formula  system  method  remark  Gibbs free energy increase at 25 °C between the two points that define the ωB97M-V barrier [kJ/mol]
breaking of the Si-O bond of Si(OCH2CH3)3-OCH2CH3 by acid hydrolysis with H3O⁺ as the aqueous etchant  3 added explicit waters, c(etchant) = 1 mol/L, along the associative path  B3LYP-D4/C-PCM  this method missed its lab check; probably too high, as the hydronium must stay beside the bond  85.0
HF2⁻-mediated Ge–Si bond scission in the SiGe model cluster GeH(SiH3)F-SiH3 in water  3 added explicit waters, c(etchant) = 1 mol/L, along the associative path  B3LYP-D4/C-PCM  this method missed its lab check; rough, as its top isn't a saddle; ωB97M-V's barriers for Ge and SiGe are far above those from measured etch rates  168.2
the aqueous cleavage of the Ti-N bond of Ti(OH)3-NHTi(OH)3 (a cluster model of the oxidised surface of a nitride of Ti) by H2PO4⁻  3 further explicit waters, etchant at 1 mol/L, a path on which the metal first binds the new group  B3LYP-D4/C-PCM  this method missed its lab check; the metal has fewer neighbors than in many solids, so may react far more easily than its film; the metal may hold too few waters; ωB97M-V's barriers on metals are below measured ones; forms with a further bridge, which can be much lower, were left out  22.5
the aqueous cleavage of the Si-N bond of Si(OH)3-N(SiH3)2 (a cluster model of silicon nitride) by HF2⁻  3 further explicit waters, etchant at 1 mol/L, associative path  B3LYP-D4/C-PCM  this method missed its lab check; ωB97M-V's Si-N barriers are far below those from measured etch rates  77.5
aqueous cleavage of the B-O bond of B(OH)2-OSi(OH)3 (a cluster model of borosilicate glass) by HF with acetic acid  with 3 extra water molecules treated explicitly, 1 mol L⁻¹ preassembled etchant, via an associative pathway  B3LYP-D4/C-PCM  this method missed its lab check  32.6
NH3-assisted hydrolysis of the Si–O bond in the SiO2 cluster model Si(OSiH3)2(OH)-OSiH3 in aqueous solution  3 added explicit waters, c(etchant) = 1 mol/L, along the associative path  B3LYP-D4/C-PCM  this method missed its lab check  61.4
aqueous cleavage of the Si-O bond of Si(OH)3-OCH3 (a cluster model of deposited SiO2) by OH⁻  3 added explicit waters, c(etchant) = 1 mol/L, along the associative path  B3LYP-D4/C-PCM  this method missed its lab check  63.2
the aqueous cleavage of the Si-N bond of Si(NH2)2-NH in the ring Si(NH2)2NH(SiH2NH)2 (a cluster model of silicon nitride) by OH⁻  3 further explicit waters, etchant at 1 mol/L, associative path  B3LYP-D4/C-PCM  this method missed its lab check; ωB97M-V's Si-N barriers are far below those from measured etch rates  76.2